Simulation summary

| formula | space group | case | theory | surface energy [J/m²] |
|---|---|---|---|---|
| iridium platinum germanide (IrPtGe2) | P21/m | (001) surface plane, 6.2 Å film | DFT-PBEsol | 1.52 |